Formula & Symmetry & Case & Theory & Remark & Seebeck coefficient at 300 K and a carrier concentration of 1e+18 cm⁻³ [uV/K] & Seebeck coefficient at 300 K and a carrier concentration of 1e+19 cm⁻³ [uV/K] & Seebeck coefficient at 300 K and a carrier concentration of 1e+20 cm⁻³ [uV/K] & Seebeck coefficient at 300 K and a carrier concentration of 1e+21 cm⁻³ [uV/K] \\
\hline
stannite Cu2HgSnTe4 & - & valence-band holes & r2SCAN with spin–orbit coupling & The undoped crystal's own electrons and holes change the coefficient by 10 μV/K or more up to 10²⁰ per cm³ at 300 K, up to 10²⁰ at 600 K and up to 10²⁰ at 900 K, and the second set's often at heavier doping and lower temperature too. Those values, of which some even have their sign reversed, hang on the overlap, and on giving electrons and holes the same relaxation time. r2SCAN can close a real gap. HSE06 gives these bands a gap of 0.19 eV & -7 & -3 & 24 & 35 \\
CaAg2V4O12 & P4/nbm & valence-band holes & HSE06 with spin–orbit coupling & The holes are so heavy that they may hop rather than move in bands, which the calculation assumes & 662 & 464 & 273 & 116 \\
Mg2PdO4 & Cmmm & electrons & r2SCAN with spin–orbit coupling & - & -625 & -428 & -236 & -85 \\
BiScO4 & P2/c & holes & HSE06 with spin–orbit coupling & - & 733 & 535 & 338 & 154 \\